At the HSE06 level, LiBiPd2O4 in P4/nmm shows a magnetic moment of 0.00 μB/atom.
At the HSE06 level, SnMo₂O₈ in P2/c, No. 13 shows a magnetic moment of 0.00 μB/atom.
At the r2SCAN level, Au₆Cd₈Al in R3̄, No. 148 shows a magnetic moment of 0.00 μB/atom.
According to optB86b-vdW, Bi₂Sb₂S₃ in R3̄m, No. 166 has a magnetic moment of 0.00 μB/atom.
At the r2SCAN+rVV10 level, Ge₂SiS₆ in C2/c, No. 15 shows a magnetic moment of 0.00 μB/atom.
According to r2SCAN, PbBiVO₅ in C2/m, No. 12 has a magnetic moment of 0.00 μB/atom.
At the r2SCAN level, zircon-type ErCrO₄ (remark: 4f moments left out) shows a magnetic moment of 0.17 μB/atom.
At the r2SCAN level, Rb₂Zn₃S₄ in Ibam, No. 72 shows a magnetic moment of 0.00 μB/atom.
According to r2SCAN, ZrNiSb in Pnma has a magnetic moment of 0.00 μB/atom.
At the r2SCAN level, YBe₂B₄O₈(BO₃) in Pna2₁, No. 33 shows a magnetic moment of 0.00 μB/atom.
According to r2SCAN0, Ba₃Y₂O₆ in I4/mmm, No. 139 has a magnetic moment of 0.00 μB/atom.
According to r2SCAN, rutile MnF₂ has a magnetic moment of 0.00 μB/atom.
According to r2SCAN, La₂SiO₅ in P2₁/c, No. 14 has a magnetic moment of 0.00 μB/atom.
According to r2SCAN+rVV10, MgIn₂Te₄ in I4̄, No. 82 has a magnetic moment of 0.00 μB/atom.
At the HSE06 level, YTa₃O₉ in P2₁/m, No. 11 shows a magnetic moment of 0.00 μB/atom.
At the r2SCAN level, La2ZnFeO6 in C2/m shows a magnetic moment of 0.00 μB/atom.